With r2SCAN+SOC, we obtain for the (1 0 0) surface plane of La2Pd2Sn (space group P4/mbm) (slab thickness = 15.6 Å) a surface energy of 1.2 J/m2.

With HSE12+SOC, we obtain for Hf2Nb2Ta3TiC8 (space group P1) a theoretical energy gap of 0.0 eV.

Calculations on CoAg2Al2 (space group R3m) with DFT-PBEsol yield an electronic DOS in a window of about ±0.2 eV centered on the Fermi energy of 0.582 states/eV per atom, a spin polarisation near the Fermi level of -31.06 %, a G_H of 41.17 GPa, an E_VRH of 111.1 GPa, a single-crystal elastic constant C11 of 189.5 GPa and a single-crystal elastic constant C12 of 109.6 GPa.

Calculations on the (1 0 0) surface plane of Cd4HgSeTe4 (space group Imm2) (slab thickness = 6.8 Å) with hybrid DFT (HSE06) yield a conduction band minimum below the vacuum level of 3.7 eV.

Calculations on sinoite (Si2N2O) with SevenNet-0 (machine-learned potential) yield an enthalpy of formation of -1.7 eV per atom. Experimentally, Si2N2O (Cmc21) has a formation enthalpy of -925 kJ/mol (sinoite, 298.15 K).

With HISS, we obtain for Y2Sc5GaN8 (space group C222) a theoretical largest gap near E_F of 1.950 eV and a theoretical occupied-unoccupied gap of 1.950 eV.

Calculations on Rb substituting for Ba (6-fold site) in Ba2TiO4 (space group P21/c) (1 in 8) with MS-B86bl yield a theoretical largest gap near E_F of 4.032 eV and a theoretical occupied-unoccupied gap of 0.595 eV.

Calculations on the (1 0 0) surface plane of RbZnInAs2 (space group C2/m) (slab thickness = 13.5 Å) with DFT (r2SCAN) yield a VBM depth below vacuum of 3.8 eV.

Calculations on the (11-20) surface plane of Zr3C2 (space group R-3m) (slab thickness = 5.0 Å) with DFT (LDA) yield an electronic DOS in a window of about ±0.2 eV centered on the Fermi energy of 0.772 states/eV per atom.

Calculations on a neutral cadmium vacancy (site 2 of 3) in Cd3Zn5S4Se4 (space group P3m1) (calculated in a cell of 48 atoms) with r2SCAN+D3(BJ) (remark: doubtful: the moment doesn't fit the electron count, so bands are partly filled on this k-mesh) yield a net μ_spin per cell of 0.750 μB and a largest local spin magnetic moment μ_spin of 0.102 μB.

Calculations on a neutral antimony vacancy in CsRbAgSb (space group P21/m) (calculated in a cell of 32 atoms) with DD-r2SCANH (remark: doubtful) yield a net μ_spin per cell of 1 μB.

Calculations on Ti2PtAl3 (space group Cmmm) with DFT (r2SCAN) yield a cell volume per atom of 15 Å³ per atom.